formula, symmetry, system, method, remark, result
elemental silver, #225, "C–vacancy complex, exposed to CH4 and H2 at 1 bar each, equilibrium vacancy population, compound formation suppressed", PBEsol on rescaled r2SCAN geometries, not checked against measurements; a site further from the vacancy may bind it more, log10 of the solubility in C atoms per host atom (100 °C) -69.5; log10 of the solubility in C atoms per host atom (400 °C) -35.7; log10 of the solubility in C atoms per host atom (800 °C) -19.7
rhenium, #194, "interstitial C atom, CH4/H2 atmosphere at 1 bar per gas, in the absence of compound formation", r²SCAN, this method missed its lab check on heats of solution, log10 of the solubility in C atoms per host atom (100 °C) -9.9; log10 of the solubility in C atoms per host atom (400 °C) -3.3
tungsten mononitride, #221, "interstitial C atom, CH4/H2 atmosphere at 1 bar per gas, in the absence of compound formation", r2SCAN+rVV10 on rescaled r2SCAN geometries, "not checked against measurements; beyond the dilute limit, so only a formal value", log10 of the solubility in C atoms per host atom (800 °C) -0.1
osmium, #194, "C–vacancy complex, exposed to CH4 and H2 at 1 bar each, equilibrium vacancy population, compound formation suppressed", PBEsol on rescaled r2SCAN geometries, not checked against measurements, log10 of the solubility in C atoms per host atom (100 °C) -71.0; log10 of the solubility in C atoms per host atom (400 °C) -36.6; log10 of the solubility in C atoms per host atom (800 °C) -20.5